{"compound": "CuAuO₂", "space_group": "C2/m, #12", "method": "DFT (r2SCAN)", "remark": "the magnetic order is undecided", "net spin moment [μB per atom]": 0.07}
{"compound": "Sc3MoIr2Si3", "space_group": "Amm2", "method": "DFT (r2SCAN)", "net spin moment [μB per atom]": 0.00}
{"compound": "LuOsGa₃", "space_group": "Pm3̄m, #221", "method": "DFT (r2SCAN)", "net spin moment [μB per atom]": 0.00}
{"compound": "La₂ScInO₆", "space_group": "R3, #146", "method": "DFT (r2SCAN)", "net spin moment [μB per atom]": 0.00}